First-principles data

1. O_i point defect near the interface of a-Al2O3 on a-InGa3Zn2O8, 6.4 Å into the amorphous InGa3Zn2O8 from interface 2, bonded to 1 O at charge +2, bonded to 1 Ga + 2 In + 1 Zn at charge -2: HSE06 (remark: one site in one model; the glass itself may hold the carrier; this method missed its lab check) (+2/+1) charge transition level above the a-InGa3Zn2O8 VBM 0.94 eV, separation between the amorphous InGa3Zn2O8 conduction-band edge and the +2/+1 trap level, E_C − E_t 1.92 eV, (+2/+1) charge transition level above the a-Al2O3 VBM 0.53 eV, separation between the amorphous Al2O3 conduction-band edge and the +2/+1 trap level, E_C − E_t 4.91 eV